{"formula": "reaction Ru(cymene)(tmm)* → Ru(CH2C(CH)CH2)(cymene)* + H* on Ru(0001) precovered with 5.0 O per nm²", "case": "1.59 nm² cell, cymene: p-cymene, tmm: trimethylenemethane", "xc": "harmonic transition-state theory on RPBE//rev-vdW-DF2", "remark": "the barrier may be too low, as DFT didn't follow the whole path; any barrier to entering the layer is left out; may be too fast, as any rise to the separated fragments isn't counted", "log10 of the reactive sticking coefficient at 300 °C, neglecting site blocking by the layer": -22.1}